Crystal	Symmetry	Case	Method	Remark	Work function Φ [eV]
V5Pt4Ni	P4/mmm	(101) surface, 5.3 Å film	GGA-PBEsol	-	4.69
Mo$_{3}$Zn$_{2}$N	P4$_{1}$32, no. 213	(001) slab, slab thickness = 6.7 Å	GGA-PBEsol	-	4.34
MoRu$_{2}$	-	(0001) thin film, t ≈ 13 Å, outermost Ru atoms replaced with Co	HSE	doubtful	3.91
SrPtAuSn$_{2}$	P4/nmm, no. 129	(100) slab, slab thickness = 9.4 Å	BLYP	-	3.31
VSe$_{5}$	-	niobium atom occupying a vanadium lattice site (Nb$_{\mathrm{V}}$) in a sheet, site fraction 1/6	r2SCAN+D3(BJ)	doubtful	4.62
Hf$_{6}$PdGa$_{2}$	P$\bar{6}$2m, no. 189	(10$\bar{1}$0) slab, slab thickness = 20.2 Å	mBEEF	-	4.09
Ta$_{2}$WCo$_{9}$	-	(0001) thin film, ~12 Å thick ({111} of the parent cubic lattice), outermost Co replaced by Ru	r²SCAN	-	5.29
NaCl-type GdP	-	(110) slab, slab thickness = 10.0 Å	HSE	-	3.77
Sc$_{6}$BiSe$_{3}$	P2$_{1}$/m, no. 11	(010) slab, slab thickness = 3.8 Å	r²SCAN	-	3.48
BaAu$_{2}$GaAl	I$\bar{4}$m2, no. 119	(100) slab, slab thickness = 4.5 Å	SG4	-	3.18
Cu$_{2}$I$_{3}$	Cc, no. 9	(010) slab, slab thickness = 18.4 Å	r2SCAN+SOC	-	5.81
YCoAl$_{2}$	-	(001) thin film, t ≈ 14 Å, outermost Al atoms replaced with Si	GGA-PBEsol	-	4.34